{"compound": "B19 VPt", "system": "+1.6% uniaxial deformation along [010]", "method": "HSE06", "theoretical energy band gap [eV]": 0.0}
{"compound": "PdNb2S4Se2", "space_group": "C2/m", "system": "+1% uniaxial strain along [010], other dimensions held", "method": "r²SCAN+D3(BJ)", "theoretical energy band gap [eV]": 0.0}
{"compound": "Ag2InGaO4", "space_group": "Pmma", "method": "HSE06", "theoretical energy band gap [eV]": 1.7}
{"compound": "RuPdNi2", "space_group": "P4/mmm, tetragonal", "system": "lattice parameters set to MnPdNi2 values", "method": "HSE06", "remark": "doubtful: it relaxed to a cell whose proportions differ from the given one's by over 8%", "theoretical energy band gap [eV]": 0.0}
{"compound": "KScO2", "space_group": "P63/mmc, hexagonal", "system": "lattice parameters set to KLuO2 values", "method": "MVS", "theoretical energy band gap [eV]": 4.4}
{"compound": "ScOF", "space_group": "F-43m", "method": "LDA", "theoretical energy band gap [eV]": 4.5}
{"compound": "Pd2SiGeS6", "space_group": "Cm, monoclinic", "method": "GLLB-SC", "theoretical energy band gap [eV]": 2.2}
{"compound": "CaHgSe2", "space_group": "R-3m", "method": "PBEsol", "theoretical energy band gap [eV]": 0.5}